First-principles data

r2SCAN gives Ag6SnSb (space group Pmm2) a reflectance (450 nm) of 63 %, a reflectance (550 nm) of 65 %, a reflectance (633 nm) of 64 % and a reflectance (650 nm) of 63 %.